| compound | symmetry | system | functional | result |
|---|---|---|---|---|
| GeSi2 | P-3m1 | at 2 GPa | B3PW91 | calculated lowest direct band-gap energy E_dir 2.466 eV |
| Cu3NaSSe | P3m1 | - | HSE06 | enthalpy of formation -0.51 eV/atom |
| half-Heusler BiNiY | - | - | GW (G0W0@PBE) | calculated lowest direct band-gap energy E_dir 1.093 eV |
| SrCu4P2 | R-3m | - | HSE06 | V/N 16.0 A^3/atom |
| In2NAs | R3m | constrained to the In2NP lattice | HSE06 | near-Fermi-level density of states (DOS, window half-width ≈ 0.2 eV) 0.119 states/eV per atom |
| ordered ZnZr0.5Ti0.5N2 | P2/m | - | DD-RSH-CAM | calculated E_g 1.99 eV |
| potassium actinium lutetium selenide (K2AcLuSe4) | P2/m | - | MACE-MPA-0 (machine-learned potential) | Hill-averaged shear modulus G_H 19.73 GPa; E_VRH 49.25 GPa; Hill-averaged Poisson ratio 0.248; longitudinal sound speed in the polycrystalline material 3.373 km s⁻¹; v_t (polycrystal) 1.951 km s⁻¹; elastic-constant Debye temperature T_D 203.3 K |
| potassium gallium iodide (K4GaI5) | I4 | - | HSE06 | calculated E_g 3.68 eV |